Calculations on the reaction Mo-[C3H7Si]* + MoCl5 → Mo-MoCl4* + [C3H7Si]Cl at a full inhibitor layer of trichloro(propyl)silane (bound by Si(nPr)Cl3 → SiC3H7* + 3 Cl*; 2.0 per nm²) on Mo(110) (clean surface) (cell footprint 1.54 nm², gas pressure set to 10 Pa) with transition-state theory on rev-vdW-DF2//r2SCAN+rVV10 (remark: not checked against measurements; a higher saddle may lie on the way; from a constrained structure, not a true saddle; its electronic state is in doubt; other bonds change too; with estimated vibrations) yield a log k_b (base 10, backward reaction, s⁻¹) at 400 °C of 5.6.
With harmonic transition-state theory on optB88-vdW//rev-vdW-DF2, we obtain for the reaction CHCHCHCHCH* → CHCHCHCCH* + H* on Si-terminated hexagonal MoSi2(10-11) (remark: the same calculation in rev-vdW-DF2 missed its lab check on barriers) a lg(k_fwd/s⁻¹) at 200 °C of 3.4, a lg(k_fwd/s⁻¹) at 300 °C of 5.1, a lg(k_fwd/s⁻¹) at 400 °C of 6.3 and a log10(k_rev/s⁻¹) at 300 °C, per site at unit coverages of 3.6.
Calculations on an O atom (bonded to 3 Ga; 3.17 Å from the defect) at an O vacancy holding one H (charge +1; as H on metal; the missing O was bonded to 3 Ga; nearest metals Ga at 1.7 Å, Ga at 2.0 Å, Ga at 2.0 Å, Ga at 2.9 Å and Ga at 3.1 Å) in amorphous Ga2O3 with LAK on r2SCAN geometries (remark: such values missed their lab check; a learned potential made the glass) yield a ¹⁷O quadrupole coupling constant (C_Q) of 4.90 MHz.
Calculations on the reaction RhCl(CO)2* → RhCl(CO)* + CO* on Rh(111) precovered with 6.0 Cl per nm² (1.01 nm² cell) with RPBE//rev-vdW-DF2 yield a change in transition-state energy from the clean surface, with both energies relative to the gas of 1.71 eV.
Calculations on an O atom (bonded to 1 Ga and 2 Zn; 2.00 Å from the defect) at interstitial H (charge +1; as a hydroxyl; nearest metals Ga at 2.5 Å, Ga at 2.6 Å, In at 2.6 Å, Ga at 2.9 Å and Zn at 3.1 Å) in amorphous InGaZnO4 with HSE06 on r2SCAN geometries (remark: such values missed their lab check; a learned potential made the glass) yield a ¹⁷O quadrupole coupling constant (C_Q) of 4.36 MHz.
With r2SCAN with HSE06 band edges, we obtain for Ni on Ta's site in Ta3N5 (Cmcm) (on the 8f site with 6 N neighbours at a mean 2.09 Å) (remark: a further charge may be stable; this method missed its lab check) a most positive stable charge state of 0.00 e and a lowest stable charge state q of -3 e.
Calculations on an ordered monolayer of the alcohol C8H18O (R-OH → RO* + ½ H2, R = octyl) on adsorbate-free Ru(0001) surface (molecular coverage 3.97 nm⁻², 1 per periodic cell) with rev-vdW-DF2 (remark: this kind of calculation missed its lab check; such changes were mostly too negative) yield a work function change upon coating of -1.92 eV.
With scalar-relativistic MP2, we obtain for an isolated pair of neutral V and Au atoms (lowest electronic state found, head-on collision, by centre-of-mass energy) (remark: not checked against measurements; less sure, as one determinant describes the pair poorly) a r_min at 10 eV of 1.567 Å.